Calculated properties

formula; symmetry; theory; result
Ag2CdSnSe2S2; No. 5; r2SCAN+rVV10 and r2SCAN; stiffness matrix element C46 -1.8 GPa
SrLa2ZrO6; R3; r2SCAN; "stiffness matrix element C11 223 GPa; stiffness matrix element C12 120 GPa; stiffness matrix element C13 67.0 GPa; stiffness matrix element C33 118 GPa; stiffness matrix element C44 46.8 GPa; stiffness matrix element C14 3.0 GPa"
Ti3SnO8 (titanium tin oxide); No. 3; r2SCAN; "stiffness matrix element C44 89.5 GPa; stiffness matrix element C55 124 GPa; stiffness matrix element C66 82.5 GPa; stiffness matrix element C15 -3.0 GPa; stiffness matrix element C25 -9.7 GPa; stiffness matrix element C35 0.7 GPa"
C2H6KN4O4P; No. 43; r2SCAN+rVV10 and r2SCAN; "stiffness matrix element C44 9.2 GPa; stiffness matrix element C55 18.3 GPa; stiffness matrix element C66 23.7 GPa"
RuSbO4; No. 109; r2SCAN and HSE06; "stiffness matrix element C11 471 GPa; stiffness matrix element C12 23.9 GPa; stiffness matrix element C13 151 GPa; stiffness matrix element C33 498 GPa; stiffness matrix element C44 99.9 GPa; stiffness matrix element C66 34.7 GPa"
ordered ZnSe0.2S0.8; No. 156; r2SCAN; "stiffness matrix element C11 123 GPa; stiffness matrix element C12 56.4 GPa; stiffness matrix element C13 43.2 GPa; stiffness matrix element C33 147 GPa; stiffness matrix element C44 28.2 GPa; stiffness matrix element C14 -0.4 GPa"
MgCd2Se2S; No. 36; r2SCAN+rVV10 and r2SCAN; "stiffness matrix element C44 13.6 GPa; stiffness matrix element C55 13.6 GPa; stiffness matrix element C66 15.2 GPa"
LiBrO4·3H2O; No. 186; r2SCAN+rVV10 and r2SCAN; "stiffness matrix element C11 63.3 GPa; stiffness matrix element C12 24.5 GPa; stiffness matrix element C13 12.0 GPa; stiffness matrix element C33 34.7 GPa; stiffness matrix element C44 12.0 GPa"